Computed values

Calculations on the ligand transfer O* + SO2Cl2 → O-SO2Cl* + Cl*, which hands Cl to a top Sn atom (originally bonded to 5 O) on bare rutile SnO2(110) (1.29 nm² cell) with r2SCAN+rVV10 (remark: sensitive to the slab's thickness) yield a d(Cl–Sn) of the new bond in the product of 2.35 Å and a d(S–O) of the new bond in the product of 1.58 Å.